Calculated properties

* gaseous Mo(EtCp)(CO)2, name: dicarbonyl(ethylcyclopentadienyl)molybdenum: G0W0@ωB97X-D3(BJ)//ωB97X-D3(BJ) (remark: not checked against measurements) IE of occupied level 19, numbered from the top with degenerate levels merged 17.6 eV, IE of occupied level 20, numbered from the top with degenerate levels merged 17.9 eV, IE of occupied level 21, numbered from the top with degenerate levels merged 17.9 eV, IE of occupied level 22, numbered from the top with degenerate levels merged 18.0 eV, IE of occupied level 23, numbered from the top with degenerate levels merged 18.4 eV, IE of occupied level 24, numbered from the top with degenerate levels merged 20.6 eV
* gaseous SiF3(NiPr2), name: (diisopropylamino)trifluorosilane: G0W0@ωB97X-D3(BJ)//ωB97X-D3(BJ) IE of occupied level 19, numbered from the top with degenerate levels merged 18.9 eV, IE of occupied level 20, numbered from the top with degenerate levels merged 19.9 eV